{"formula": "cubic RhBiSe", "sg": "P213", "xc": "r²SCAN", "volume [Å³/atom]": 21.3}
{"formula": "monoclinic GaAl2P3", "sg": "Cc", "case": "-2% uniaxial strain along [100]", "xc": "HSE06", "electron effective mass [m_e]": 0.33}